Simulation summary

Task: estimate the r2SCAN meta-GGA result for Sr2ZnSi (P2_1/m).
Answer: volume 29.5 A^3/atom